Simulation summary

the SiOC(CH$_{3}$)(CHC(CH$_{3}$)(O)) adsorbate on Ru(0001) was studied in rev-vdW-DF2 (remark: some starts fell apart, so it may be short-lived), where its d$_{min}$(C–Ru), adsorbate C to surface Ru equals 2.17 Å, its d$_{min}$(O–Ru), adsorbate O to surface Ru equals 2.19 Å, its d$_{min}$(Si–Ru), adsorbate Si to surface Ru equals 2.31 Å, its maximum C-C bond length within the adsorbate equals 1.51 Å, its maximum C-O bond length within the adsorbate equals 1.44 Å and its length of the O–Si bond in the adsorbed state equals 1.67 Å.